[r2SCAN+rVV10] orthorhombic Ga2SiSe in Pna2_1: formation energy = -0.28 eV atom⁻¹